Calculated properties

1. Cs₂Mo₁₅S₁₉ (R3̄c): DFT (r2SCAN) mean Bader atomic volume of cesium 34.6 Å3, mean Bader atomic volume of molybdenum 13.5 Å3, mean Bader atomic volume of sulfur 25.2 Å3
2. Cu₂NiO₄ (Fdd2): r²SCAN+U formation energy per atom -0.70 eV atom⁻¹